Compound & Symmetry & Theory & Remark & Highest zone-center phonon [cm⁻¹] \\
\hline
EuPdP & P6$_{3}$/mmc & r²SCAN & without LO-TO splitting & 308 \\